Simulation summary

The band of the Al-O stretch of OH bonded to two Al (mixed with the bend of OH bonded to two Al; 2 modes per cell) at the reacting site before the step O-H* + O-Hf(OH)3* → (O)2Hf(OH)2* + H2O (earlier: HfCl4 binds at O-H and loses Cl as HCl, then H2O replaces the grafted group's Cl with OH, releasing HCl (three times)) on hydroxylated alpha-Al₂O₃ (0001) carrying 15.3 × 10¹⁴ bridging OH/cm² (lateral cell size 1.4 nm²) was studied in r²SCAN+rVV10 (remark: not checked against measurements; less sure, as it couples to atoms that were held), where its IR intensity per cell from the dynamic dipole normal to the surface equals 7.4 km/mol.
Within rev-vdW-DF2, the band of the antisymmetric C-H stretch of CH3 bonded to N (the higher in wavenumber of 2 such; 9 modes per cell) at the reacting site after the step Zn-O-H* + Hf(NMe2)4 → Zn-O-Hf(NMe2)3* + HNMe2 (earlier: ZnMe2 binds at O-H and loses Me as CH4, then H2O replaces the grafted group's Me with OH, releasing CH4) on (101) surface of α-cristobalite SiO₂ with 4.9 Q³ silanols/nm² (lateral cell size 1.6 nm²) (remark: not checked against measurements; the product may have lower forms) is found to have an IR intensity per cell from the dynamic dipole normal to the surface of 57 km/mol.
Within rev-vdW-DF2, the band of the Ti-Cl stretch of Cl bonded to Mo and Ti (one mode per cell) at the reacting site before the step TiCl2* → TiCl* + Cl* (earlier: TiCl4 dissociates at its bond to Cl, then the fragment gives Cl to the face) on bare Mo(110) (1.1 nm² cell) (remark: not checked against measurements) is found to have an IR intensity per cell from the dynamic dipole normal to the surface of 1.7 km/mol.
Within DFT-PBEsol, the band of the Ge-H stretch of GeH bonded to three Ge (5 modes per cell) at the reacting site before the step Ge-H* + SiMe3(NMe2) → Ge-SiMe3* + HNMe2 on Ge(111):H with one H on every atop site (lateral cell size 1.2 nm²) (remark: not checked against measurements) is found to have an IR intensity per cell from the dynamic dipole normal to the surface of 110 km/mol.
The band of the Si-O stretch of O bonded to Ga and Si (mixed with the Ga-O stretch of O bonded to Ga and Si; one mode per cell) at the reacting site before the step O-SiH3* + H2O → O-SiH2(OH)* + H2 (earlier: SiH3(NiPr2) binds at O-H and loses NiPr2 as HNiPr2) on amorphous InGaZnO4 with 6.9 OH per nm² (1.2 nm² cell) was studied in r²SCAN+rVV10 (remark: not checked against measurements; one small patch, and a learned potential made the glass), where its IR intensity per cell from the dynamic dipole normal to the surface equals 32 km/mol.
The band of the symmetric Ru-C stretch of CH bonded to two C and Ru (mixed with the bend of OH bonded to Hf and Ru; one mode per cell) at the reacting site after the step O-H* + Ru(EtCp)(dmpd) → O-Ru(EtCp)* + Hdmpd (dmpd = 2,4-dimethylpentadienyl) on hydroxylated (1̄11)-oriented monoclinic HfO₂ surface with 2.3 × 10¹⁴ terminal and 2.3 × 10¹⁴ bridging OH per cm² (lateral cell size 1.3 nm²) was studied in DFT-PBEsol (remark: not checked against measurements; the product may have lower forms), where its IR intensity per cell from the dynamic dipole normal to the surface equals 6.4 km/mol.
Within rev-vdW-DF2, the band of the symmetric Ir-O stretch of O bonded to three Ir (one mode per cell) at the reacting site after the step OH* → O* + H* (earlier: OH is adsorbed alone) on clean Ir(111) (lateral cell size 1.0 nm²) (remark: not checked against measurements; the product may have lower forms) is found to have an IR intensity per cell from the dynamic dipole normal to the surface of 3.2 km/mol.
Within DFT-PBEsol, the band of the antisymmetric B-H stretch of BH2 bonded to two Si (one mode per cell) at the reacting site after the step BH3(g) → BH2* + H* (at neighbouring atoms of two dimers in one row (bare Si and bare Si)) on otherwise H-covered Si(001)-2×1 (2.4 nm² cell) (remark: not checked against measurements; the product may have lower forms) is found to have an IR intensity per cell from the dynamic dipole normal to the surface of 3.9 km/mol.
The band of the umbrella of CH3 bonded to two Si (mixed with the rock of CH3 bonded to two Si; one mode per cell) at the reacting site after the step SiMe3(NMe2) → SiMe3* + NMe2* on bare β-Si3N4(0001) (1.5 nm² cell) was studied in r²SCAN+rVV10 (remark: not checked against measurements; the product may have lower forms), where its IR intensity per cell from the dynamic dipole normal to the surface equals 21 km/mol.
Within rev-vdW-DF2, the band of the antisymmetric deformation of CH3 bonded to In (4 modes per cell) at the reacting site after the step InMe3 → InMe2* + Me* on clean Ru(0001) (lateral cell size 1.0 nm²) (remark: not checked against measurements; the product may have lower forms) is found to have an IR intensity per cell from the dynamic dipole normal to the surface of 0.0 km/mol.
The band of the Hf-O stretch of O bonded to Hf and Zr (one mode per cell) at the reacting site before the step O-HfCl3* + H2O → O-HfCl2(OH)* + HCl (earlier: HfCl4 binds at O-H and loses Cl as HCl) on hydroxylated monoclinic ZrO2(-111), with 4.5 bridging OH per nm² (1.3 nm² cell) was studied in DFT-PBEsol (remark: not checked against measurements; rough, from few k-points), where its per-cell infrared absorption intensity summed over x and y in the surface plane equals 570 km/mol.
Within DFT-PBEsol, the band of the antisymmetric Ga-N stretch of N bonded to three Ga and Hf (mixed with the motion of the slab's own bonds; Ga-N stretch of N bonded to three Ga and Hf; the 2nd highest in wavenumber of 3 such; 2 modes per cell) at the reacting site after the step HfCl4 → HfCl3* + Cl* on uncovered GaN(101̄0) (lateral cell size 1.0 nm²) (remark: not checked against measurements; the product may have lower forms) is found to have an IR intensity per cell from the dynamic dipole normal to the surface of 4.8 km/mol.
The band of the Ge-H stretch of GeH bonded to three Si (one mode per cell) at the reacting site before the step O-H* + HfCl4 → O-HfCl3* + HCl on Si₀.₅Ge₀.₅(100) with OH on the Si atom and H on the Ge atom of every dimer, alternating sides along the row (lateral cell size 1.2 nm²) was studied in DFT-PBEsol (remark: not checked against measurements; one random arrangement of the alloy), where its IR intensity per cell from the dynamic dipole normal to the surface equals 26 km/mol.
Within DFT-PBEsol, the band of the antisymmetric Ge-H stretch of GeH3 bonded to Si (one mode per cell) at the reacting site after the step GeH4(g) → GeH3* + H* (at the two atoms of one dimer (bare Si and bare Si)) on clean Si₀.₇₅Ge₀.₂₅(001) with the 2×1 reconstruction (lateral cell size 2.4 nm²) (remark: not checked against measurements; the product may have lower forms) is found to have an IR intensity per cell from the dynamic dipole normal to the surface of 0.1 km/mol.